First-principles data

With r2SCAN+rVV10, we obtain for the reaction La-O + HCl → La-Cl + H-O of one molecule with one La-O bond in amorphous LaAlO3 (at one 2.5 Å bond picked for a low transition state, with the attacked La bonded to 6 O, and the leaving O to 1 Al and 3 La at angles of 91°, 111° and 141° to the bond, in the product) (remark: a learned potential made the glass; other bonds change too; the molecule falls apart with no barrier) a QTAIM charge of the attacked La center of 2.13 e, a net Bader charge on the departing O of -1.47 e, an atoms-in-molecules (AIM) net charge of the molecule's chlorine of -0.73 e and a Bader charge on the transferred H atom of 0.63 e.